First-principles data

At the rev-vdW-DF2 level, the reaction Ru(Me-amd)2(CO)2* → Ru(Me-amd)(CO)2* + Me-amd* on Ru(10-15) precovered with 11.8 H per nm² (1.69 nm² cell, Me-amd: N,N'-dimethylacetamidinate) (remark: this method missed its lab check on clean surfaces' barriers; the barrier may be far too high, as the path may not begin at the reactant's lowest pose; the saddle has no imaginary mode on a rigid slab; it binds differently on the clean surface) shows an E_TS(covered) − E_TS(clean), both relative to the gas phase of 1.89 eV.